Calculated properties

[rev-vdW-DF2//r2SCAN+rVV10] SiOCH model surface of methylated a-SiO₂ (2.8 Si-CH₃/nm², 1.4 OH/nm²), reaction O-H* + PH2(tBu) → O-PH(tBu)* + H2 (PH2(tBu) = (tert-butyl)phosphine), supercell area of 1.45 nm² (remark: not checked against measurements; one patch of a glass that a learned potential made; the slab may have a lower form): reaction energy (from the separated reactants to the adsorbed products) = -0.30 eV, reaction energy (from the separated reactants to the separated products) = -0.24 eV, desorption energy of the gaseous product = 0.05 eV
[r²SCAN] amorphous InGaZnO₄ cooled from the melt at 3 K/ps, O atom (bonded to 1 In and 2 Ga; 2.88 Å from the defect) at an O vacancy holding one H (charge -1; as H on metal; the missing O was bonded to 2 In and 1 Ga; nearest metals Ga at 1.7 Å, In at 1.8 Å, In at 2.2 Å, Ga at 3.3 Å and Zn at 3.5 Å) (remark: such values missed their lab check; a learned potential made the glass; it may ionize in a larger cell; metals trap two of the electrons, and in HSE06 such forms are almost never as stable as charge +1): quadrupole coupling C_Q of ¹⁷O = 4.50 MHz, field-gradient asymmetry η = 0.51